DFT results

According to PBEsol on rescaled r2SCAN geometries, cleavage through a sheet of Al on Ta sites in the (10-10) plane of TaN (P-6m2) (WC-type structure, 2.95 Al per nm² or 1 per 4 primitive cells of the plane, neutral cell, cut between atomic planes 1.70 Å apart, with N outermost on one side and Ta on the other) (remark: not checked against measurements; may be of another magnetic state; the clean faces are a reconstruction, which may need heat to form) has a change in relaxed cleavage energy per aluminum atom (energy of segregation from the crystal to the cleaved surface, negative means embrittlement) of -1.24 eV, a change in relaxed work of separation ΔW_sep/W_sep,0 relative to the pure crystal of -14.0 % and an energy per unit cross-sectional area to cleave into two relaxed surfaces of 3.61 J/m^2.